| Compound | Space group | System | Functional | Result | experiment |
|---|---|---|---|---|---|
| Ni1 Sb1 Y1 | #216 | on the r2SCAN structure | HISS | calculated least direct gap 1.58 eV | - |
| MAX-phase V$_2$GeC | - | - | revPBE | bulk modulus 174 GPa | bulk modulus 165 GPa (MAX phase) |
| scheelite-type LiGdF$_4$ | - | - | r2SCAN+rVV10 | energy of formation -4.0 eV per atom | - |
| Cu1 Rb1 S3 Zr1 | #63 | - | r2SCAN+D3 | energy of formation -1.5 eV per atom | - |